Al2BP2As [P3m1], (11-20) facet, d_slab = 5.5 Å | DFT-HSE06 (remark: doubtful: it includes the strain energy of another functional's geometry) | E_surf: 0.97 J/m²
ZnSiO3 [Pnma], (0 0 1) facet, d_slab = 9.6 Å | r²SCAN+rVV10 | ionization potential: 7.12 eV
V4ZnC2S [P-6m2] | DFT-PBEsol | K0: 188 GPa
HfPdNiAl [P-6m2] | v2-sregTM | electronic DOS in a window of about ±0.2 eV centered on the Fermi energy: 0.593 states/eV per atom